* Al3GaMn (Imma), opposite spins on successive (110) layers: DFT-r2SCAN V/N 15.8 Å3/atom
* Pt2ZnSi2 (P-3m1), at 8 GPa: vdW-DF3-opt2 V/N 15.1 Å3/atom
* C5H5I3GaN (P21/c), in the unit cell of C5H5Br3GaN: rVV10 calculated E_g 2.43 eV
* LuO6V2 (C2/m): DFT-PBEsol net magnetic moment μ 0.11 μ_B/atom
* In9GaPb2 (P4/mmm), +0.5% biaxial strain in the (010) plane: DFT-r2SCAN (remark: doubtful: the k-mesh, or the interpolation on it, may be too coarse) shortest Ga nearest-neighbour distance 3.168 Å, longest center-to-vertex distance in the Ga coordination polyhedron 3.593 Å, strain along the (010) plane normal -0.504 %
* NiTe5 (Cmmm): PBEsol+DMFT calculated E_g 0.00 eV
* terbium gallium garnet (Ga5O12Tb3): DFT-r2SCAN net magnetic moment μ 0.90 μ_B/atom
* AsSbSe4 (P-1): rev-vdW-DF2 E_f -0.13 eV atom⁻¹
* GeSSb4Te6 (P-3m1): r2SCAN+rVV10 (remark: doubtful: the gap is so narrow that the bands may be inverted) orientationally averaged effective hole mass (harmonic average) 0.095 mₑ
* MgTiZn (P4/nmm): DFT-r2SCAN near-Fermi-level density of states (DOS, window half-width ≈ 0.2 eV) 0.610 states/eV per atom
* C3Si2 (Imm2): optB88-vdW (remark: doubtful: it includes the strain energy of another functional's geometry) E_f 0.48 eV atom⁻¹
* Bi2UY (P4/mmm): PET-OMat-S (machine-learned potential) E_f -0.34 eV atom⁻¹